Simulation summary

With r²SCAN-D4//ωB97X-D3(BJ), we obtain for the gas-phase dissociative electron attachment e⁻ + Ru(allyl)I(CO)3 → Ru(allyl)(CO)3 + I⁻ (remark: not checked against measurements) a thermodynamic threshold energy at 0 K of -0.65 eV.
Calculations on the etch step (*Si)2(*SiF)Si• + IF5(g) → (*Si)2(*SiF)SiF + IF4(g) (the dangling bond taking F from IF5) on F-terminated Si(100)-(2×1), one F per dimer atom (1.18 nm² supercell) with transition-state theory on HSE06-D3(BJ)//r²SCAN+rVV10 with a ωB97M-V cluster correction (remark: r2SCAN+rVV10 missed its lab check on barriers; semilocal DFT tends to lower or remove radicals' barriers) yield a base-10 logarithm of the forward rate per unoccupied site in s⁻¹, from the gas at 1 Torr, 25 °C of 0.8, a base-10 logarithm of the forward rate per unoccupied site in s⁻¹, from the gas at 1 Torr, 250 °C of 1.2, a base-10 logarithm of the forward rate per unoccupied site in s⁻¹, from the gas at 1 Torr, 600 °C of 1.6, a log10 of the unimolecular rate constant in s⁻¹ at 25 °C, adsorbed state to transition state of 4.6, a log10 of the unimolecular rate constant in s⁻¹ at 250 °C, adsorbed state to transition state of 8.3 and a log10 of the unimolecular rate constant in s⁻¹ at 600 °C, adsorbed state to transition state of 10.2.